Computed values

TiCrAs2 [Pmc21] by r2SCAN (remark: doubtful) => ΔEf -0.7 eV per atom
La2Lu2SiGeO [I4mm] by HISS => average DOS within approximately ±0.4 eV of the Fermi level 0.580 states/eV per atom
laitakarite (Bi4Se3) [R-3m], -2% biaxial strain in the (10-10) plane by CHGNet 0.3.0+D3(BJ) (machine-learned potential) => elastic strain energy -1.275 meV per atom, mean biaxial stress (tension positive) 0.180 GPa
Pt3Ni3GeSi5 [P4mm] by optB86b-vdW => calculated band-gap energy 0.0 eV
Pb4SSe2Te [Cccm] by mBJ (remark: doubtful) => hole effective mass mh* harmonically averaged over directions 0.144 m_e
Ru3Ag2Co7 [P3m1] by r2SCAN => total magnetic moment per atom 1.0 μ_B/atom
Sc2Ge2O7 [C2/m], on the lattice of Sc2Si2O7 by r2SCAN => hole effective mass mh* harmonically averaged over directions 1.674 m_e
Cd7HgS6Se2 [P3m1] by Stillinger-Weber (force field) => lowest Γ-point phonon frequency excluding acoustic modes (imaginary reported as negative) 28.70 cm-1
Zr2InN [P63/mmc], -0.8% biaxial strain in the (0001) plane by r2SCAN+rVV10 => average volume per atom 17 A^3/atom
ZrPtS3Se [Pm] by PBE0 => calculated band-gap energy 2.1 eV
Pt3TeS3Se2 [P3m1], (0001)-plane biaxial strain: -3% by M06-SX (remark: doubtful) => calculated direct gap Eg,dir 1.560 eV
Mn4Co2SnSi [P-4m2], using the Mn4Co2SiGe cell parameters by r2SCAN (remark: doubtful) => total magnetic moment per atom 0.8 μ_B/atom
RbLiGeF6 [P312], (11-20)-plane biaxial strain: +2% by PBEsol+D3 => calculated band-gap energy 5.9 eV
C2HgN2Se2 [C2/m], external pressure of 1 GPa by SevenNet-0+D3(BJ) (machine-learned potential) (remark: doubtful: it relaxed to a cell whose proportions differ from the given one's by over 8%) => average volume per atom 20 A^3/atom
V2PdSi2 [P4/mbm] by r2SCAN => average DOS within approximately ±0.2 eV of the Fermi level 0.831 states/eV per atom
gray As [R-3m], at 1 GPa by PBEsol+D3(BJ) => average DOS within approximately ±0.2 eV of the Fermi level 0.082 states/eV per atom